r2SCAN+rVV10 predicts that non-polar orthorhombic (Pbcn) HfO2 with La on 6.25% of the cation sites and compensating vacancies on 1.56% of the O sites (clamped to the polar phase's (001) plane at -1% biaxial strain, in its own lowest orientation, one quasi-random Hf30La2O63 cell) (remark: not checked against measurements) has a shortest pseudocubic lattice parameter of 4.993 Å, a middle pseudocubic lattice parameter of 5.211 Å and a largest of the three pseudocubic cell lengths of 5.624 Å. GGA-PBEsol gives the polar Pca2₁ phase of HfO2 with 6.25 cat.% Sr and compensating vacancies on 3.12% of O sites (on a (111) polar-phase template at +2% epitaxial strain, in its own energetically favored orientation, one Hf30Sr2O62 quasirandom configuration) (remark: not checked against measurements; the best-oriented polar phase is strongly distorted) a shortest pseudocubic lattice parameter of 5.068 Å, a middle pseudocubic lattice parameter of 5.135 Å and a largest of the three pseudocubic cell lengths of 5.246 Å. LDA gives the P21/c monoclinic phase of HfO2 with La dopants on 9.38% of cation sites and V co-dopants on 9.38% (σ = 0, single SQS configuration, Hf26La3V3O64) (remark: not checked against measurements) a shortest pseudocubic lattice parameter of 5.072 Å, a middle pseudocubic lattice parameter of 5.145 Å and a largest of the three pseudocubic cell lengths of 5.278 Å. r2SCAN+rVV10 gives a Pbcn-phase Hf0.5Zr0.5O2 supercell with substitutional doping of 6.25 La per 100 cations and 3.12 Cl per 100 anions (σ = 0, single SQS configuration, Hf15Zr15La2O62Cl2) (remark: not checked against measurements) a shortest pseudocubic lattice parameter of 5.047 Å, a middle pseudocubic lattice parameter of 5.241 Å and a largest of the three pseudocubic cell lengths of 5.625 Å. LDA predicts that Hf0.5Zr0.5O2 in the polar orthorhombic Pca2_1 phase (on a (101) polar-phase template at -3% epitaxial strain, in its own energetically favored orientation, one Hf16Zr16O64 quasirandom configuration) (remark: not checked against measurements) has a shortest pseudocubic lattice parameter of 4.847 Å, a middle pseudocubic lattice parameter of 5.002 Å and a largest of the three pseudocubic cell lengths of 5.201 Å. r²SCAN gives the P21/c monoclinic phase of Hf0.5Zr0.5O2 with Zn dopants on 3.12% of cation sites and W co-dopants on 3.12% (σ = 0, single SQS configuration, Hf15Zr15ZnWO64) (remark: not checked against measurements) a shortest pseudocubic lattice parameter of 5.125 Å, a middle pseudocubic lattice parameter of 5.191 Å and a largest of the three pseudocubic cell lengths of 5.306 Å.